DFT results

G0W0 with spin-orbit coupling predicts that Cs2ZrO3 [Cmcm, #63] has a calculated E_gap of 6.1 eV.

hybrid DFT (HSE06) predicts that Zn4SeS3 [R3m, #160] has a calculated E_gap of 2.7 eV.

GW (G₀W₀@r2SCAN) predicts that α-Al2O3 [R-3c, #167] has a calculated E_gap of 9.7 eV. Experiment gives it a band gap of 8.7 eV (hR10, ceramic, >99% purity).

HSE06+D3 predicts that C14H12N4S2F2 [P-1] has a calculated E_gap of 3.9 eV.

DFT (r2SCAN) gives BaZnGe [P6_3/mmc, #194] a calculated E_gap of 0.0 eV.

DFT (r2SCAN) predicts that Ti2Pd2Au [Cmcm, #63] has a calculated E_gap of 0.0 eV.

hybrid DFT (HSE06) gives LiAgO2 [P2_1/c, #14] a calculated E_gap of 2.2 eV.

DFT (r2SCAN) predicts that TiSn4O10 [P-1] has a calculated E_gap of 2.6 eV.

DFT (r2SCAN) predicts that tetragonal Ba2MgSi2O7 has a calculated E_gap of 5.2 eV. In the lab, Ba2MgSi2O7 (phase not stated) shows a band gap of 7.44 eV (approximate, host of Eu-doped phosphor, photoluminescence excitation).

hybrid DFT (HSE06) predicts that K2Ca4Si8O21 [P-1, #2] has a calculated E_gap of 6.4 eV.

hybrid DFT (HSE06) gives GaSiO3 [P-31m, #162] a calculated E_gap of 5.5 eV.

hybrid DFT (HSE06) predicts that cubic AlSb has a calculated E_gap of 1.8 eV. In the lab, it shows a band gap of 1.62 eV (cubic, 298 K).

hybrid DFT (HSE06) gives orthorhombic CsMgH3 a calculated E_gap of 3.9 eV.

r2SCANh gives Ba4Si3O10 [Cmce, #64] a calculated E_gap of 5.5 eV.

hybrid DFT (HSE06) gives SrCaLa3AlO8 [Amm2, #38] a calculated E_gap of 4.3 eV.

evGW0 predicts that Rb3(CO3)F [R-3c, #167] has a calculated E_gap of 7.6 eV.